First-principles data

ωB97X-D3(BJ) predicts that the gas-phase reaction WCl5 + Si(OH)(OSiH3)3 → W(OH)Cl4 + SiCl(OSiH3)3 (second reactant: a molecular model of a lone silanol; surface modeled: silica) has a length of the newly formed W–O bond in the first product of 1.84 Å, a Mayer bond order between the newly bonded W and O atoms in the first product of 1.25, a Hirshfeld atomic charge of tungsten in product 1 of 0.59 e, a length of the newly formed Si–Cl bond in the second product of 2.06 Å, a MBO of the newly formed Si–Cl bond in product 2 of 1.12 and a Hirshfeld partial charge on Si at the reaction center of the second product of 0.57 e.
ωB97X-D3(BJ) gives gaseous WO2Me2 (name: dimethyldioxotungsten) a center-to-ligand W-O separation of 1.699 Å, a center-to-ligand W-C separation of 2.110 Å, a C–W–C valence angle of 112 °, an angle subtended at W by C and O of 109 ° and an O–W–O valence angle of 110 °.
ωB97X-D3(BJ) gives gaseous WOCl2⁻ (doublet, anion of: dichlorooxotungsten) a W–O distance of 1.689 Å, a center-to-ligand W-Cl separation of 2.326 Å, a Cl–W–Cl valence angle of 127 ° and an angle subtended at W by Cl and O of 117 °.
ωB97X-D3(BJ) predicts that gaseous WO2H⁻ (singlet, anion of: hydridodioxotungsten) (remark: a ground state's spin is unsure) has a center-to-ligand W-O separation of 1.740 Å, a W–H distance of 1.800 Å, an angle subtended at W by H and O of 120 ° and an O–W–O valence angle of 120 °.